Computed values

| Crystal | Symmetry | System | Theory | Result |
|---|---|---|---|---|
| ZrS | P6₃/mmc, hexagonal | - | LDA | average DOS within approximately ±0.2 eV of the Fermi level 0.390 states/eV per atom; ⟨vF⟩ 4.030 10⁵ m/s; energy difference ΔE with respect to the P4/nmm phase -131.6 meV/atom |
| Na₅InF₈ | I4̄, tetragonal | - | sX-LDA | computed smallest direct gap 6.928 eV |
| Cu₂Co₃PtAl₂ | Pmmm, orthorhombic | constrained to the Ir₂Co₃PtAl₂ lattice | PBEsol | magnetic moment per atom 0.4 μ_B/atom |
| Pb5SO8 | P21/c | +2% biaxial strain in the (001) plane | HSEsol+SOC | computed smallest direct gap 3.177 eV |